| crystal | space group | system | method | remark | HSE06 migration barrier of interstitial Cu along the lowest-energy path [eV] |
|---|---|---|---|---|---|
| Mg4TiGe3O12 | R-3 | ion: Cu, by: interstitial, directions: 1 | a search for hops corrected in HSE06 (with a learned potential, which alone relaxed some or all structures) | here with no correction for the supercell's size | 1.00 |
| Zn3Ga4Ge6N14 | P3 | ion: Cu, by: interstitial, directions: 1 | a search for hops corrected in HSE06 (with a learned potential, which alone relaxed some or all structures) | - | 5.07 |
| pyrochlore Lu2Sn2O7 | - | ion: Cu, by: interstitial, directions: 1 | a search for hops corrected in HSE06 (with a learned potential, which alone relaxed some or all structures) | - | 1.71 |
| Y2Be2FeSi2O10 | P21/c | - | HSE06 (on a learned potential's structures, which DFT didn't relax again where its forces were small, with any size correction from that potential's own relaxations, and in HSE06's lattice) | - | 1.41 |
| pyrite-type SiN2 | - | - | a search for hops corrected in HSE06 (with a learned potential, which alone relaxed some or all structures) | here with no correction for the supercell's size | 0.83 |
| Hf2TiO6 | P21/c | ion: Cu, by: interstitial, directions: 1 | a search for hops corrected in HSE06 (with a learned potential, which alone relaxed some or all structures) | - | 1.67 |
| pyrochlore Sc2Si2O7 | Fd-3m | - | a search for hops corrected in HSE06 (with a learned potential, which alone relaxed some or all structures) | - | 2.19 |
| Cu2SiTeSe2 | Cc | ion: Cu, by: interstitial, directions: 1 | a search for hops corrected in HSE06 (with a learned potential, which alone relaxed some or all structures) | - | 0.25 |
| SmBO3 | Pnma | ion: Cu, by: interstitial, directions: 1 | a search for hops corrected in HSE06 (with a learned potential, which alone relaxed some or all structures) | - | 1.38 |
| SiC | Pmc21 | ion: Cu, by: interstitial, directions: 1 | a search for hops corrected in HSE06 (with a learned potential, which alone relaxed some or all structures) | here with no correction for the supercell's size | 3.62 |
| ThSiPO2N3 | P21/c | ion: Cu, by: interstitial, directions: 1 | a search for hops corrected in HSE06 (with a learned potential, which alone relaxed some or all structures) | - | 3.27 |
| Mg6GeO8 | Cmcm | ion: Cu, by: interstitial, directions: 1 | HSE06 (on a learned potential's structures, which DFT didn't relax again where its forces were small, with any size correction from that potential's own relaxations, and in HSE06's lattice) | - | 4.79 |
| MgSn2O5 | Cmcm | ion: Cu, by: interstitial, directions: 1 | HSE06 (on a learned potential's structures, which DFT didn't relax again where its forces were small, with any size correction from that potential's own relaxations, and in HSE06's lattice) | - | 1.34 |
| Mg3V2O8 | Cmce | ion: Cu, by: interstitial, directions: 1 | HSE06 (on a learned potential's structures, which DFT didn't relax again where its forces were small, with any size correction from that potential's own relaxations, and in HSE06's lattice) | - | 0.79 |
| MgHfO3 | P63cm | ion: Cu, by: interstitial, directions: 1 | a search for hops corrected in HSE06 (with a learned potential, which alone relaxed some or all structures) | - | 0.4 |
| Ni4PtO6 | Fddd | ion: Cu, by: interstitial, directions: 1 | a search for hops corrected in HSE06 (with a learned potential, which alone relaxed some or all structures) | - | 1.55 |